orthorhombic PbTiO3 (lead(II) titanate) (Amm2, orthorhombic) by GW (G0W0 from PBE) -> computed band gap 3.75 eV
WMoSe4, nanosheet by DFT (LDA) -> computed band gap 1.57 eV
trigonal Sn3SiSe8 (P-3m1, trigonal), -2.25% biaxial strain parallel to (0001) by LDA (VWN) (remark: doubtful: the gap is so narrow that the bands may be crossed or inverted) -> computed band gap 0.03 eV
trigonal BaZnO2 (barium zinc oxide) (P3121, trigonal) by DFT-HSE06 -> computed band gap 3.98 eV
rhombohedral YAlN2 (R3m, rhombohedral) by rev-vdW-DF2 -> computed band gap 1.87 eV
Al3BP2As2 (Pmm2) by WC -> computed band gap 0.61 eV
tetragonal AuZn2 (I4/mmm, tetragonal), +2.25% [110] uniaxial strain, lateral dimensions fixed by DFT-PBEsol -> computed band gap 0.00 eV
monoclinic Mo4SeTe7 (Pm, monoclinic), (001) in-plane biaxial strain of -2.4%, no out-of-plane cell relaxation by HSE06@PBE -> computed band gap 1.03 eV